Compound; Space group; System; lab value; Theory; Remark; Formation energy [eV/atom]
La₂Pd₂Te; P4/mbm; -; -; PBEsol; -; -1.05
Ni₈InSn₂; Immm; -; -; r²SCAN; -; -0.05
Pt₃Se₄Te₂; Cm; two-dimensional structure, 1 layer; -; rVV10; -; -0.19
LaGaSbBi; C222₁; -; -; LDA; doubtful: it includes the strain energy of another functional's geometry; -0.66
Mg₆Ir₂Ag; P3̄m1; -; -; PBEsol; -; -0.22
BeP₂; C2/c; -; -; LDA; doubtful: it includes the strain energy of another functional's geometry; -0.35
corundum-type V₂O₃; -; -; formation enthalpy = -1210 kJ/mol (298 K); HSE06; doubtful: it includes the strain energy of another functional's geometry; -2.81
Ca₃Sn; P6₃/mmc; -; -; PET-MAD-S 1.6 (machine-learned potential); -; -0.53